DFT results

With PBEsol on HSE06 geometries, we obtain for the Ga–Mo complex (GaIn–MoIn) in bixbyite indium oxide in Ia-3, no. 206 (charge +1, spin 1, on the In site with 6 O at a mean 2.18 Å and the In site with 6 O at a mean 2.19 Å, about C1 symmetry, nucleus: Mo with 6 O at 2.00 to 2.17 Å, part of the defect and with the most spin) (remark: not checked against measurements; not a gapped ground state in this method) a quadrupole coupling constant e²qQ/h of ⁹⁵Mo of 5.85 MHz.